CsRb2Au3As2 (space group R-3m) / DFT (PBEsol) (remark: doubtful) / ⟨ε∞⟩: 8.420 / mean long-wavelength refractive index: 2.902
F2 Ni1 Pt1 (112̄0) (space group R3̄m, No. 166), t_film = 7.0 Å / r2SCAN meta-GGA / workfunction: 4.52 eV
Al1 Ir2 Zn1 (space group Fm3̄m, No. 225) / DFT (PBEsol) / atomic volume: 13.3 Å3/atom
Bi1 Br1 O2 Sr1 (010) (space group P2₁/m, No. 11), t_film = 6.4 Å / HSE12 (remark: doubtful: it includes the strain energy of another functional's geometry) / surface energy per unit area: 0.48 J m-2